Calculated properties

We ran GGA-PBE on NiPd in P-6m2 (1 + 1 superlattice) and found that its mean atomic volume is 13.4 Å³/atom.